amorphous In-Ga oxide (In:Ga = 3:1), In atom (bonded to 6 O; 2.80 Å from the defect) at interstitial H (charge -1; as a hydroxyl; nearest metals Ga at 2.3 Å, Ga at 2.4 Å, In at 2.8 Å, In at 3.0 Å and In at 3.1 Å) | HSE06 on r2SCAN geometries (remark: such values missed their lab check, which had only other elements; a learned potential made the glass; it may ionize in a larger cell; metals trap two of the electrons, and in HSE06 such forms are almost never as stable as charge +1) | quadrupole coupling C_Q of ¹¹⁵In: -171 MHz
reaction RhCp(CO)2* → Rh(CO)2* + (Cp)* on Rh(211) precovered with 1.7 (Cp) per nm², 1.78 nm² cell | harmonic transition-state theory on RPBE//rev-vdW-DF2 (remark: the layer rearranges into a higher form than its reference, and a lower one may exist; an adsorbate's ring lies on the surface, and has nearly left its metal; the search may have missed a lower arrangement of the layer; may be too fast, as any rise to the separated fragments isn't counted) | log10 of the forward rate constant in s⁻¹ (200 °C): 9.5 | log10 of the forward rate constant in s⁻¹ (300 °C): 10.3 | log10 of the forward rate constant in s⁻¹ (400 °C): 10.8
the reaction IrCp(CO)2* → Ir(CO)2* + (Cp)* on Ir(111) precovered with 5.0 O per nm², 1.61 nm² cell | harmonic transition-state theory on r2SCAN+rVV10//rev-vdW-DF2 (remark: the same calculation in rev-vdW-DF2 missed its lab check on clean surfaces' barriers; DFT didn't follow the whole path; may be too fast, as any rise to the separated fragments isn't counted) | log10 of the reaction probability per collision from the gas (300 °C, if the layer doesn't block it): 0.0
α-quartz silica (P3₂21, no. 154), K interstitial defect (Kᵢ), charge 0, spin 1/2, about C1 symmetry, nucleus: K with 7 O at 2.40 to 2.76 Å, part of the defect, 2.93 Å from the atom with the most spin | DD-PBE0 on HSE06 geometries (remark: this charge is never the stable one) | quadrupole coupling eQVzz/h of ³⁹K: -5.17 MHz | net spin on the atom (in its Voronoi cell): 0.002 electrons
amorphous ternary oxide containing indium and gallium in a mole ratio of 1 to 2, O atom (bonded to 3 In at 2.10 to 2.13 Å), defect-free, quenched sample 6 | r²SCAN (remark: such values missed their lab check; a learned potential made the glass) | quadrupole coupling C_Q of ¹⁷O: 4.50 MHz | field-gradient asymmetry η: 0.24
SiH3SiH2 adsorbed on Si-terminated IrSi(011) (axes b < a < c) precovered with 2.5 CH2CHCH2 per nm², 1.57 nm² cell | rev-vdW-DF2 (remark: this method missed its lab check on clean surfaces) | formation energy (against SiH4(g) and H2(g)): -1.62 eV
SiHCl₃/hydroxylated wz-ZnO(0001) with a bridging OH coverage of 5.6 nm⁻², coverage 0.92 per nm², intact | r2SCAN+rVV10 (remark: the slab has an unscreened polarization field; at best metastable, as a reacted form is lower in r2SCAN+rVV10; a bond of the surface opens) | shortest bond from adsorbate Si to surface O: 1.71 Å | shortest hydrogen bond (O-H···Cl, from the surface's H to the acceptor): 2.28 Å | largest change in Si-Cl bond length on adsorption: 0.205 Å | largest change in Si-H bond length on adsorption: 0.004 Å
cristobalite-like GeSe2 (I-42d), interstitial K | HSE06 | distance from the K atom to its nearest neighbour, Se (charge +1): 2.90 Å